Computed values

Sc2MgCu3 in P-3m1, trigonal
functional: phonons alone in r2SCAN, at 300 K
electronic mean free path ℓ at room temperature from r²SCAN, with any spin–orbit coupling correction included: 4.9 nm
ρ_ph(300 K): 30.37 micro-ohm cm

Ca2RhPtP2 in Pmc21, orthorhombic
functional: the Boltzmann equation for a metal (on r2SCAN's electron-phonon coupling, with PBEsol's spin-orbit correction)
electronic mean free path ℓ at room temperature from r²SCAN, with any spin–orbit coupling correction included: 2.1 nm
ρ_ph(300 K): 113.51 micro-ohm cm
line resistivity at 8 nm linewidth and 300 K (square cross-section, r2SCAN with any spin-orbit coupling correction): 82.5 micro-ohm cm
Drude momentum relaxation time of electrons at room temperature in r2SCAN, with any spin-orbit coupling correction included: 6.7 fs
ρ_max/ρ_min over directions (r2SCAN, SOC-corrected where applicable): 2.81
lowest principal value of ρ_e-ph at room temperature from r2SCAN with any correction for spin-orbit interaction: 71.56 micro-ohm cm

tetragonal MoSi2
functional: phonons alone in r2SCAN, at 300 K
electronic mean free path ℓ at room temperature from r²SCAN, with any spin–orbit coupling correction included: 42.1 nm
intrinsic (phonon-limited) resistivity ρ_e-ph at room temperature (r²SCAN plus SOC correction, if any): 14.59 micro-ohm cm

YZr3N4 in Pm-3m, cubic
functional: phonons alone in r2SCAN, at 300 K
electronic mean free path ℓ at room temperature from r²SCAN, with any spin–orbit coupling correction included: 5.4 nm
ρ_ph(300 K): 16.88 micro-ohm cm

Ba2PdCu in P63/mmc, hexagonal
functional: phonons alone in r2SCAN, at 300 K
electronic mean free path ℓ at room temperature from r²SCAN, with any spin–orbit coupling correction included: 7.1 nm
ρ_ph(300 K): 30.41 micro-ohm cm

Sc4SbTe4 in C2/m, monoclinic
functional: the Boltzmann equation for a metal (on r2SCAN's electron-phonon coupling, with PBEsol's spin-orbit correction)
electronic mean free path ℓ at room temperature from r²SCAN, with any spin–orbit coupling correction included: 9.7 nm
intrinsic (phonon-limited) resistivity ρ_e-ph at room temperature (r²SCAN plus SOC correction, if any): 35.63 micro-ohm cm
line resistivity at 8 nm linewidth and 300 K (square cross-section, r2SCAN with any spin-orbit coupling correction): 62.9 micro-ohm cm
Drude momentum relaxation time of electrons at room temperature in r2SCAN, with any spin-orbit coupling correction included: 19.1 fs
electrical resistivity anisotropy ratio (max/min): 1.56
electrical resistivity due to phonon scattering at room temperature along the least resistive direction: 30.37 micro-ohm cm

Y4As3 in R-3m, rhombohedral
functional: phonons alone in r2SCAN, at 300 K
electronic mean free path ℓ at room temperature from r²SCAN, with any spin–orbit coupling correction included: 10.4 nm
ρ_ph(300 K): 49.03 micro-ohm cm

Zr4N in Cmce, orthorhombic
functional: phonons alone in r2SCAN, at 300 K
electronic mean free path ℓ at room temperature from r²SCAN, with any spin–orbit coupling correction included: 5.8 nm
intrinsic (phonon-limited) resistivity ρ_e-ph at room temperature (r²SCAN plus SOC correction, if any): 52.21 micro-ohm cm